transition-state theory on RPBE with r2SCAN+rVV10's prefactor predicts that isolated Au(ads) on biaxially strained Ta(110) (ε = −3%, compressive) (remark: not checked against measurements) has a single-path hopping rate in the most favourable direction at 25 °C of 1.4e+06 s⁻¹, a single-path hopping rate in the most favourable direction at 100 °C of 2e+07 s⁻¹, a single-path hopping rate in the most favourable direction at 250 °C of 4.3e+08 s⁻¹ and a single-path hopping rate in the most favourable direction at 400 °C of 2.4e+09 s⁻¹.
PBE0-D3(BJ)//ωB97X-D3(BJ) predicts that the product complex of the gas-phase protolysis InCl2F + HCl → InCl3 + HF (singlet) (remark: not checked against measurements) has a ΔH(298 K) relative to separated reactants of -96.0 kJ/mol.
PBEsol ΔSCF on r2SCAN+rVV10 geometries predicts that a C atom (in CH3O; bonded to 3 H and O) of the adsorbed product of the step MeOH → OMe* + H* (MeOH dissociates at a bond to H) on bare GaAs(110) (coverage 0.74 per nm²) (remark: its lab check passed, but had no case like this; the product may have lower forms) has a C 1s BE (vs. E$_{vac}$ of the adsorbate-free surface, one-point calibration to experiment) of 290.37 eV.
PBEsol ΔSCF on HSE06 geometries gives a Si atom (bonded to 2 Si at 2.36 to 2.49 Å and 1 Ge at 2.40 Å; 2.0 Å from the defect's centre; 2.1 Å into the Si0.5Ge0.5 from the interface) at a Ge vacancy (charge 0; 3.5 Å into the Si0.5Ge0.5 from the interface) in a stack of pseudomorphic Si0.5Ge0.5 on Si(001) (remark: atoms' shifts narrowly missed their lab check; one small model of the interface; the frozen core made Si's shifts 12% too large in test molecules) a Si 2p binding energy shift referenced to the average in the interior of defect-free Si$_{0.5}$Ge$_{0.5}$ of -0.03 eV, an initial-state Si 2p CLS vs. the mean line of the defect-free Si$_{0.5}$Ge$_{0.5}$ interior of 0.35 eV and a contribution of final-state effects to the silicon 2p XPS peak shift from the mean position inside the Si$_{0.5}$Ge$_{0.5}$ without the defect of -0.38 eV.
r2SCAN+rVV10 predicts that a C atom (in C6H16HfN2; bonded to 3 H and C; 2.7 Å above the adsorbate-free surface's top heavy atom) of the adsorbed product of the step O-H* + O-Hf(NEtMe)3* → (O)2Hf(NEtMe)2* + HNEtMe (earlier: Hf(NEtMe)4 binds at O-H and loses NEtMe as HNEtMe) on amorphous InGaZnO$_{4}$ with 6.9 OH groups/nm² (adsorbed at a surface density of 0.86 × 10¹⁴ per cm²) (remark: one small patch, and a learned potential made the glass; the surface is metastable, as it has a lower form; the product may have lower forms) has a distance from C to its nearest bonded H neighbour of 1.09 angstrom, a longest C-H bond distance of 1.10 angstrom and a carbon–carbon bond length of 1.52 angstrom.
r2SCAN+rVV10 on rev-vdW-DF2 geometries predicts that an ordered monolayer of the phosphonic acid C10H6F17O3P (R-PO(OH)2 → RPO3H* + ½ H2, R = 1H,1H,2H,2H-perfluorodecyl) on uncoated RuAl(110) substrate (3.19 molecules/nm², 2 per cell) (remark: this kind of calculation missed its lab check; r2SCAN+rVV10's magnetism here may be an artefact; such changes were mostly too negative) has a Φ$_{coated}$ − Φ$_{uncoated}$ of -0.13 eV.
HSE06-D3(BJ)//r2SCAN+rVV10 with a CCSD(T) cluster correction predicts that the etch step (*O)3Si(NH2) + HF(g) + H2O(g) → (*O)2SiF(NH2) + *OH + H2O(g) (HF breaking the Si-O back bond, with H2O as the proton's relay) on α-cristobalite SiO$_{2}$(101) surface with 4.9 single silanols/nm² (1.63 nm² supercell) (remark: not checked against measurements; a proton is already shared or passed in the adsorbed state; other bonds change too) has a co-adsorption energy of the two reactant molecules (negative if bound) of -1.41 eV.
r2SCAN+rVV10 predicts that Ba-site co-substituted BaTiO$_{3}$ perovskite (1 La + 1 Li, 8-f.u. cell) (minimum-energy configuration among those sampled, fully optimized, P4mm symmetry, a ≤ b ≤ c in pseudocubic notation) (remark: not checked against measurements; includes local shifts around the defects) has a site-averaged Ti polar displacement δ$_{a}$ of 0.000 angstrom, a mean polar off-centring of titanium along the b axis of 0.000 angstrom and a mean polar off-centring of titanium along the c axis of 0.180 angstrom.
rev-vdW-DF2 gives an adlayer of EtCp on Al-terminated Ni2Al3(10-11) (1.93 nm² surface supercell) a work function for an areal density of 2.1 adsorbates per nm² of 3.38 eV, a mean Bader partial charge summed over each adsorbate, at 2.1 adsorbates per square nanometer of -1.99 e, a work function for an areal density of 2.6 adsorbates per nm² of 3.53 eV, a mean Bader partial charge summed over each adsorbate, at 2.6 adsorbates per square nanometer of -1.27 e, a work function for an areal density of 3.1 adsorbates per nm² of 3.48 eV and a mean Bader partial charge summed over each adsorbate, at 3.1 adsorbates per square nanometer of -1.19 e.
ωB97M-V//ωB97X-D3(BJ) predicts that gaseous CoCp(CO)(thf) (name: carbonyl(cyclopentadienyl)(tetrahydrofuran)cobalt) (remark: a ground state's spin is unsure; spin-contaminated) has a cobalt 3d content of the orbital vacated by vertical electron removal of 45 %, a carbon 2p content of the orbital vacated by vertical electron removal of 43 % and an rms radius of the orbital vacated by ionization without geometry relaxation of 1.8 angstrom.
r2SCAN+rVV10 predicts that perovskite PbTiO3 ((111) film at +2% biaxial strain, space group Cm, pseudocubic axes a ≤ b ≤ c) (remark: this method missed its lab check; the cell is polar, so this may be a frozen ferroelectric's response; r2SCAN+rVV10 missed a lab check of how strain shifts anatase's soft mode) has a soft phonon frequency for polarization along a of 54 cm-1, a frequency of the soft mode polarized along b of 54 cm-1, a soft-mode frequency along the c axis of 78 cm-1, a ratio of the soft-mode dielectric strength to the ionic permittivity along a of 0.61, a soft-mode share of the b-axis lattice permittivity of 0.61 and a fraction of the c-axis ionic permittivity due to the soft mode of 0.45.
r2SCAN on HSE06 geometries predicts that Ir on Zr's site in monoclinic ZrO2 (P21/c) (charge +1, spin 1, about C1 symmetry, nucleus: Ir with 6 O at 1.85 to 2.05 Å, part of the defect and with the most spin) (remark: transition-metal guests' couplings missed their lab check; the ground state is unsure; the orbital term is left out, and may be large; the isotropic part lacks core polarization; in a test radical the isotropic part was over 25% off the all-electron value) has an anisotropic ¹⁹³Ir hyperfine constant b (A∥ = a + 2b) of 10.2 MHz.
r2SCAN ΔSCF on r2SCAN+rVV10 geometries gives a C atom (in C14H17Ru; bonded to H, 2 C and Ru; one of 4 alike) of reacted Ru(EtCp)2 (split into C14H17Ru (on Ir) and H (on Ir)) on adsorbate-free Ir(111) (adsorbed at a surface density of 0.98 × 10¹⁴ per cm²) (remark: not checked against measurements; other products may be lower; a charge-transfer final state, so the main line may lie higher) a core-level C 1s binding-energy shift (relative to C bonded to H, 2 C and Ru in gaseous Ru(EtCp)2, a mean over 8 such atoms, after adding the adsorbate-free surface's work function) of 0.28 eV and a final-state (screening) part of the C 1s shift (relative to C bonded to H, 2 C and Ru in gaseous Ru(EtCp)2, a mean over 8 such atoms, after adding the adsorbate-free surface's work function) of -2.00 eV.
HSE06 predicts that a lithium interstitial neighboring a strontium atom occupying a hafnium lattice site (Li$_\text{i}$–Sr$_\text{Hf}$) in monoclinic hafnium oxide (P2$_{1}$/c, monoclinic) (μ$_{tot}$(q = +2) = 1 μB, μ$_{tot}$(q = +1) = 0 μB) (remark: such values missed their lab check) has an effective mode energy in charge state +2, one-dimensional +2/+1 configuration coordinate of 27 meV, a reorganization energy in charge state +1, from the optimized geometry of charge state +2 of 1.36 eV, a Huang–Rhys factor in charge state +1, starting from the geometry of charge state +2 of 41, an effective mode energy in charge state +1, one-dimensional +2/+1 configuration coordinate of 29 meV and a photoluminescence linewidth at 0 K for recombination of a conduction-band electron with the defect in charge state +2 of 0.55 eV.
HSE06 gives a copper atom occupying a niobium lattice site (CuNb) in B-niobium pentoxide a d$_{min}$(Cu–O), q = -3 of 1.91 angstrom, a displacement of Cu from the lattice site in charge state -3 of 0.14 angstrom, a d$_{min}$(Cu–O), q = -4 of 2.02 angstrom and a displacement of Cu from the lattice site in charge state -4 of 0.07 angstrom.
r2SCAN on r2SCAN+rVV10 geometries gives a free-standing (0001) film of 6 cation layers cut from hexagonal (P-3m1) La2O3 (indexed on a 3.9 × 3.9 × 6.1 Å cell, 2×2 cell, bare, doped with 2 N for O and 1 O vacancy per 53 Å² cell, dopants in the outermost cation layer) (remark: the same calculation in r2SCAN+rVV10 missed its lab check) a segregation energy relative to dopants at the film center (negative when segregation is favored) of -0.204 eV per N.
a mean-field microkinetic model on r2SCAN+rVV10//rev-vdW-DF2 (worse than guessing on published processes) gives thermal ALD of Rh on Rh(111) from RhCp(CO)2, then O2, then H2 (doses: 10 Pa for 2 s then 100 Pa for 10 s then 100 Pa for 10 s, with 5 s purges) (remark: this model missed its lab check; the model has no sink for the precursor's carbon, so any that stays limits growth; the slab's lower magnetic state isn't used; no growth of Rh; that may be false, as this functional puts deposition too far uphill; a gap in growth may be false, as a full layer can jam in the model) a net areal density of Rh atoms added per cycle at 100 °C of 0.090 atoms/nm².
HSE06 predicts that Pt on Si's site next to interstitial F in diamond cubic Si (Fd-3m) (in its lowest form at each charge) has a lowest eigenvalue of the elastic dipole tensor in charge state +1, with the Fermi level at the VBM (positive for lattice expansion) of -1.2 eV, a middle eigenvalue of the elastic dipole tensor, charge state +1, E$_{F}$ at the valence band maximum (positive for lattice expansion) of -1.2 eV and a largest principal value of the elastic dipole tensor in charge state +1 with the Fermi level at the VBM (positive for lattice expansion) of 15.3 eV.
HSE06 on r2SCAN+rVV10 geometries gives antipolar orthorhombic (Pbca) Hf$_{0.5}$Zr$_{0.5}$O$_{2}$ co-doped with 6.25 cat.% Ge and 6.25 cat.% Ce (relaxed lattice parameters and positions (zero stress), one Hf$_{14}$Zr$_{14}$Ge$_{2}$Ce$_{2}$O$_{64}$ SQS, no configurational averaging) (remark: not checked against measurements) a calculated energy band gap (counting any defect levels) of 3.83 eV.
r2SCAN predicts that rock salt Al0.67Sc0.33N with As on 4.17% of the anion sites (relaxed lattice parameters and positions (zero stress), one Al$_{32}$Sc$_{16}$N$_{46}$As$_{2}$ SQS, no configurational averaging) (remark: the same calculation in r2SCAN+rVV10 missed its lab check) has a ΔE vs. wurtzite (B4) of 241.2 meV per formula unit.
HSE06 on r2SCAN geometries gives an O atom (bonded to 1 In and 2 Ga; to 3 In and 1 Ga without the defect; 2.57 Å from the defect) at interstitial H (charge -1; as H on metal; nearest metals In at 1.8 Å, Ga at 1.9 Å, In at 2.5 Å, Zn at 2.6 Å and In at 3.2 Å) in amorphous phase of In-Ga-Zn-O with 2:3:1 cation stoichiometry (remark: such values missed their lab check; a learned potential made the glass; usually not the lowest form at this charge) a ¹⁷O quadrupolar coupling constant C_Q of -4.09 MHz.
harmonic transition-state theory on RPBE//rev-vdW-DF2 predicts that the elementary step CH$_{3}$OH* ⟶ CH$_{2}$OH* + H* on a Ru(0001) surface precovered with hexafluoroacetylacetonate at 1.3 nm⁻² (1.59 nm² cell, hfac: hexafluoroacetylacetonate) (remark: any barrier to entering the layer is left out) has a common logarithm of the reaction probability per surface collision from the gas phase at 300 °C, layer blocking not included of -9.9.
PBEsol + Landauer transport predicts that the Ru-decorated Σ5 (310)[001] symmetric tilt grain boundary in bcc W (substitutional (W replaced), solute loading 3.15 atoms per nm²) (remark: the same calculation in r2SCAN missed its lab check on pure metals' clean boundaries; may not be converged) has an additional specific resistance due to the solute of 0.030 fΩ m², a resistance-area product of 1.06 fΩ m², a mean reflection coefficient for electrons of 50.3 % and a Landauer conductance per unit area of 0.4731 ×10¹⁵ S/m².
HISS + transition-state theory with a kT/h prefactor gives threefold-coordinated Si atom bonded to two Si and one O, close to the HfSiO$_{4}$/Si(001) interface (0.7 Å into the Si from interface 1, the upper (001) face of Si against HfSiO4, total charge 0, reaction: Si-H + H′2 → Si-H′ + HH′) (remark: one path at one site in one model; the same calculation in HSE06 missed its lab check) a log10 of the zero-point-energy-corrected forward reaction frequency in Hz (s⁻¹) at 125 °C of -15.2 and a log10 of the zero-point-energy-corrected forward reaction frequency in Hz (s⁻¹) at 400 °C of -3.5.
LAK on r2SCAN geometries predicts that a Ga atom (bonded to 5 O; 4.00 Å from the defect) at an O vacancy with one H 2.4 Å away (charge -1; as H on metal; the missing O was bonded to 3 Ga; the metals nearest to the vacant site are Ga at 1.4 Å, Zn at 2.0 Å, Ga at 2.3 Å, Zn at 3.0 Å and Ga at 3.2 Å) in amorphous phase of In-Ga-Zn-O with 1:2:1 cation stoichiometry (remark: such values missed their lab check; a learned potential made the glass; metals trap two of the electrons, and in HSE06 such forms are almost never as stable as charge +1) has a ⁷¹Ga QCC (C_Q) of -27.0 MHz.
r2SCAN predicts that a Zn atom (bonded to 4 O at 1.92 to 2.03 Å) in Ga-Zn-O in the amorphous phase (Ga:Zn at. ratio 1:5) (quenched structure 4, no defects) (remark: such values missed their lab check; a learned potential made the glass) has a zinc-67 quadrupolar coupling C_Q of 16.0 MHz and a quadrupolar asymmetry of 0.80.
LAK on r2SCAN geometries gives a Ga atom (bonded to 4 O; 3.51 Å from the defect) at an O vacancy (charge 0; the missing O was bonded to 3 Ga; nearest metals Ga at 1.5 Å, Ga at 1.7 Å, Ga at 2.5 Å, Ga at 3.3 Å and Ga at 3.5 Å) in amorphous In-Ga-Zn oxide (In:Ga:Zn = 1:4:1) (remark: such values missed their lab check; a learned potential made the glass) a ⁷¹Ga QCC (C_Q) of 21.6 MHz.
r2SCAN predicts that P_Ta in a-Ta$_{50}$C$_{25}$N$_{25}$ (site-averaged) (remark: not checked against measurements; a learned potential made the glass; some hops differ from the host atom's; only 2 sites gave a value; sites were chosen for an easy hop of the host's atom) has a dopant–vacancy pair binding energy, adjacent Ta vacancy, positive if attractive of -0.36 eV and a ΔE$_{a}$ vs Ta self-diffusion, vacancy hop (barrier difference − binding) of 0.18 eV.
ωB97M-V/SMD//B3LYP-D4 gives the aqueous cleavage of the Ga-O bond of [Ga(OH)3-OSi(OH)3]⁻ (a cluster model of a silicate of Ga) by HF2⁻ (3 further explicit waters, etchant at 1 mol/L, a path on which the metal first binds the new group) (remark: this method missed its lab check; continuum solvation is poor at so high a charge; includes the metal's uptake of water; the metal may hold too few waters; forms with a further bridge, which can be much lower, were left out) a relative Gibbs energy of the post-reaction complex (25 °C, separated reactants as zero) of -2.0 kJ/mol.
PBEsol predicts that an adsorbed niobium cluster of 2 atoms on clean TiC(100) (most stable cluster geometry obtained, surface reaction not included) (remark: the same calculation in r2SCAN+rVV10 missed its lab check; the program warned about an electronic state) has a binding energy per atom relative to free atoms (positive = bound) of 5.91 eV.
r2SCAN predicts that Sn at the Σ7 (321)[-111] symmetric tilt grain boundary in bcc Mo (substituting for Mo, 2.69 solute atoms per nm²) has a closest Sn-Mo approach of 2.77 angstrom, a Bader charge on the tin solute of -0.18 e and a grain boundary expansion relative to the clean boundary, measured along the boundary normal of 0.12 angstrom.
HSE06 gives substitutional Ga on an Hf site near the amorphous HfO$_{2}$/amorphous InGa$_{3}$Zn$_{2}$O$_{8}$ interface (z = 0.8 Å into a-HfO$_{2}$ (z = 0 at interface 2), bonding neighbors: 6 O) (remark: one site in one model; a metastable level; this method missed its lab check) an unrelaxed trap level (0 → -1, initial-state geometry) above the valence band top of amorphous InGa$_{3}$Zn$_{2}$O$_{8}$ of 2.26 eV, a relaxation energy after the vertical transition from charge 0 to -1 of 1.51 eV and a mass-weighted displacement ΔQ between charge states 0 and -1 of 4.6 amu^½ Å.